When Ga3AlN4 (#38) (+2% strain along [010], no Poisson relaxation) is calculated with PBEsol, the conduction-band effective mass is 0.19 m0.
We ran PW91 on InGaAlP3 (#21) and found that its conduction-band effective mass is 0.20 m0.